First-principles data

DFT (r2SCAN) run on Cs2NdNpO6 (space group Fm-3m) finished: DOS effective mass md* of the conduction band = 45 mₑ, effective conduction band density of states (300 K) = 7.7e+21 cm⁻³, energy difference between the first and second conduction bands = 0.75 eV, effective hole mass = 2.9 mₑ, hole DOS mass mdh = 10 mₑ, effective DOS Nv (T = 300 K) = 8.3e+20 cm⁻³
r2SCAN+rVV10 run on K3La2BiS6 (space group C2/m) finished: elastic constant C44 = 26.7 GPa, elastic constant C55 = 26.7 GPa, elastic constant C66 = 30.0 GPa, elastic constant C15 = -10.1 GPa, elastic constant C25 = 9.8 GPa, elastic constant C35 = -0.1 GPa
r2SCAN+U run on CuNiF4 (space group Pc) finished: dE_g/dP = -15.9 meV/GPa, computed hydrostatic deformation potential of the gap (dE_g/dlnV) = 1.58 eV, computed direct band gap deformation potential ∂Eg,dir/∂ln V = 1.34 eV, volume dependence of the magnetic moment, ∂ln m/∂ln V = 0.11, inverse volume compressibility = 99.2 GPa
DFT (r2SCAN) run on K3Sc2NpS6 (space group C2/m) finished: DOS effective mass md* of the conduction band = 1.4 mₑ, effective conduction band density of states (300 K) = 4.2e+19 cm⁻³, spacing of the two lowest conduction bands in the spin channel of the CBM = 0.04 eV, effective hole mass = 15 mₑ, hole DOS mass mdh = 10 mₑ, effective DOS Nv (T = 300 K) = 8e+20 cm⁻³
hybrid DFT (HSE06) run on palladium pyrophosphate (Pd2P2O7) (space group C2/m) finished: computed band gap Eg = 2.77 eV
DFT (r2SCAN) run on Li5PS4Cl2 (space group Amm2) finished: minimum phosphorus–sulfur bond distance d_min = 2.05 Å, minimum lithium–chlorine bond distance d_min = 2.31 Å
DFT (r2SCAN) run on ordered CaNi2Sn0.5Si0.5 (space group P-3m1) finished: L* value = 73, color coordinate a* = 3, b* coordinate in CIELAB colour space = -5, C*ab = 6
r2SCAN+rVV10 shifted to the HSE06 gap run on phosphorus (P) (space group Pm) finished: computed E_onset − Eg = 0.48 eV, photon energy hν at the 10 per micron onset of direct absorption = 2.63 eV, coefficient of direct absorption for 589 nm light = 0.00 per μm, ideal solar cell efficiency for a 0.5 μm thick absorber with direct absorption only = 14.0 %